Computed values

| formula | system | method | remark | result |
|---|---|---|---|---|
| 2H-MoSe2:Br (P63/mmc, [Br] = 5.0×10²⁰ cm⁻³, 1.56% of Se sites) | layered bulk, periodic dopants (q = 0), undoped r2SCAN+rVV10 cell, w/o SOC | r2SCAN on r2SCAN+rVV10 geometries | the same calculation in HSE06 missed its lab check; the sampled k-points may miss some valleys | optical effective mass (undoped host with as many electrons in jellium) 0.666 m_e; unscreened plasma energy (undoped host with as many electrons in jellium) 1.02 eV |
| cubic SiC (3C, F-43m) doped with 4.5×10²⁰ cm⁻³ Al (0.926% of the Si sites) | periodic charge-neutral doping, pristine r2SCAN lattice constants, SOC not included | TASK on r2SCAN geometries | the same calculation in HSE06 missed its lab check | optical effective mass (undoped host with as many holes in rigid bands) 0.649 m_e; unscreened plasma energy (undoped host with as many holes in rigid bands) 0.976 eV |
| Al-substituted 3C-SiC (F-43m) at a doping level of 1.5×10²¹ atoms/cm³ (3.12% of Si lattice positions) | periodic charge-neutral doping, pristine r2SCAN lattice constants, SOC not included | HSE06 on r2SCAN geometries | this method missed its lab check | optical effective mass (undoped host with as many holes in rigid bands) 0.686 m_e; unscreened plasma energy (undoped host with as many holes in rigid bands) 1.74 eV |
| 4H-SiC:As (P63mc, [As] = 1.0×10²¹ cm⁻³, 2.08% of Si sites) | ordered array of neutral impurities on quasi-cubic (k) sites, 4 nearest-neighbor C, pure host's r2SCAN lattice, local symmetry 3m, spin-orbit coupling neglected | TASK on r2SCAN geometries | the same calculation in HSE06 missed its lab check; another form is close in energy, and other methods may prefer it | optical effective mass (undoped host with as many electrons in rigid bands) 0.416 m_e; unscreened plasma energy (undoped host with as many electrons in rigid bands) 1.83 eV |
| 2H-WS2:Ta (P63/mmc, [Ta] = 7.7×10²⁰ cm⁻³, 4.17% of W sites) | layered bulk, periodic dopants (q = 0), undoped r2SCAN+rVV10 cell, w/o SOC | r2SCAN on r2SCAN+rVV10 geometries | the same calculation in HSE06 missed its lab check | optical effective mass (undoped host with as many holes in rigid bands) 0.791 m_e; unscreened plasma energy (undoped host with as many holes in rigid bands) 1.16 eV |
| Te-substituted 3C-SiC (F-43m) at a doping level of 1.5×10²¹ atoms/cm³ (3.12% of Si lattice positions) | periodically repeated neutral impurity with -43m point symmetry, at the pure host's r2SCAN lattice constants, SOC not included | r²SCAN | the same calculation in HSE06 missed its lab check; another form is close in energy, and other methods may prefer it | optical effective mass (undoped host with as many electrons in rigid bands) 0.413 m_e; unscreened plasma energy (undoped host with as many electrons in rigid bands) 3.18 eV |
| P-4m2 phase of Si3Ge in which tellurium substitutes for 12.5% of the germanium atoms (1.5×10²¹ dopants per cm³) | ordered alloy, periodic dopants in charge state q = 0, undoped lattice parameters from r2SCAN, w/o SOC | r²SCAN | the same calculation in HSE06 missed its lab check | optical effective mass (undoped host with as many electrons in rigid bands) 0.453 m_e; unscreened plasma energy (undoped host with as many electrons in rigid bands) 3.03 eV |
| 2H-WS2:N (P63/mmc, [N] = 5.7×10²⁰ cm⁻³, 1.56% of S sites) | layered bulk, periodic dopants (q = 0), undoped r2SCAN+rVV10 cell, w/o SOC | r2SCAN on r2SCAN+rVV10 geometries | the same calculation in HSE06 missed its lab check | optical effective mass (undoped host with as many holes in rigid bands) 0.765 m_e; unscreened plasma energy (undoped host with as many holes in rigid bands) 1.02 eV |